With HSE06-D3(BJ)//r²SCAN+rVV10, we obtain for the reaction C6H4N3* + H2O → benzotriazole + OH* at a full inhibitor layer of benzotriazole (bound by benzotriazole + OH* → C6H4N3* + H2O; 2.1 per nm²) on OH-terminated amorphous SiO2 (4.1 OH nm⁻²) (1.45 nm² periodic slab model) (remark: r2SCAN+rVV10 missed its lab check on layers' densities and losses; one patch of a glass that a learned potential made; the slab has a lower form) a ΔEr for forming the adsorbed products from the non-interacting reactants of -0.98 eV, an E(separated products) − E(separated reactants) of -0.17 eV and a reaction energy for desorption of the gaseous product of 0.81 eV.
Calculations on H2* → 2 H* on acac-precovered Ru(0001) (2.5 acac/nm²) (1.59 nm² cell, acac: acetylacetonate) with RPBE//rev-vdW-DF2 (remark: not checked against measurements) yield a ΔE of reaction with adsorbates at infinite separation of -0.60 eV.
Calculations on the H-transfer step from adsorbed C2H6 to the Rh(111) surface, C2H6* → C2H5* + H* with r²SCAN+rVV10//rev-vdW-DF2 (remark: not checked against measurements; the slab's lower magnetic state isn't used) yield a ΔE of reaction with adsorbates at infinite separation of -0.09 eV.
With rev-vdW-DF2, we obtain for cyclo[CCCHCHCH]_ad → CCHCHCHC_ad on the (110) surface of Mo (remark: not checked against measurements) a ΔE of reaction with adsorbates at infinite separation of -0.43 eV.
With rev-vdW-DF2//r²SCAN+rVV10, we obtain for the reaction RuO4 → RuO3* + O* on bare W(110) (1.13 nm² cell) (remark: not checked against measurements; other bonds change too) a ΔEr for forming the adsorbed products from the non-interacting reactants of -9.47 eV.